DFT results

a-BN with sp² hybridization, reaction B-N + NH3 → B-NH2 + H-N of one molecule with one B-N bond, saddle-point configuration, one B–N bond (1.48 Å) picked for low saddle-point energy, attacked B bound to 3 N, leaving N shared by 3 B, angles of 102° and 143° with this bond; r2SCAN+rVV10 (remark: the glass is a bond-switching model; the highest of 2 saddles); distance from the attacked B to the leaving N 2.00 Å; distance from the attacked B to the molecule's N 1.58 Å; distance from the molecule's N to the transferred H 1.02 Å; distance from the leaving N to the transferred H 2.74 Å
amorphous SiBCN with 8 at.% H (Si<sub>28</sub>B<sub>24</sub>N<sub>54</sub>C<sub>8</sub>H<sub>10</sub> model), reaction B-N + NH3 → B-NH2 + H-N of one molecule with one B-N bond, at one 1.51 Å bond picked for a low product, with the attacked B bonded to 3 N, and the leaving N to 1 B and 2 Si at angles of 96° and 105° to the bond, with the molecule beside it, before it reacts; r2SCAN+rVV10 (remark: the glass is a bond-switching model); distance from the attacked B to the leaving N 1.51 Å; distance from the attacked B to the molecule's N 5.50 Å; distance from the molecule's N to the transferred H 1.02 Å; distance from the leaving N to the transferred H 7.34 Å